amorphous InGaZnO4 of low density (4.75 g/cm³), 8 O atoms (those within 4 Å of the defect) at an O vacancy (charge 0; the missing O was bonded to 2 Ga and 1 Zn; nearest metals Zn at 1.3 Å, Ga at 1.6 Å, Ga at 1.7 Å, Ga at 3.5 Å and In at 3.8 Å) by DFT-r2SCAN (remark: not checked against measurements; a learned potential made the glass) -> initial-state contribution to the mean oxygen 1s binding-energy shift from the same atoms in the absence of the defect 0.07 eV
amorphous multicomponent oxide with In, Ga and Zn cations in a mole ratio of 2:1:1, 12 O atoms (those within 4 Å of the defect) at interstitial H (charge -1; as H on metal; nearest metals Ga at 1.9 Å, In at 2.0 Å, Zn at 2.5 Å, In at 3.0 Å and In at 3.1 Å) by DFT-r2SCAN (remark: not checked against measurements; a learned potential made the glass; usually not the lowest form at this charge; without the cell's charged background, about 0.2 eV higher per unit of positive charge) -> initial-state contribution to the mean oxygen 1s binding-energy shift from the same atoms in the absence of the defect -0.21 eV